r2SCAN+rVV10 with HSE06 band edges predicts that a Sb antisite on the Ga site in Ga2SbAs (I-42d, no. 122) has a double donor level (2+/1+) above E_v of 0.36 eV, a double donor level (2+/1+) below E_c of 0.71 eV, a donor level (1+/0) above E_v of 0.68 eV and a donor ionization energy (1+/0) of 0.39 eV.
r2SCAN with HSE06 band edges predicts that interstitial Ta in corundum-type Mg4Ta2O9 (P-3c1) (remark: further charges may be stable) has an unpaired electron number in the q = +5 state of 0.00, an unpaired electron number in the q = +4 state of 1, an unpaired electron number in the q = +3 state of 0.00, an unpaired electron number in the q = +2 state of 1, an unpaired electron number in the q = +1 state of 0.00 and an unpaired electron number in the q = -1 state of 0.00.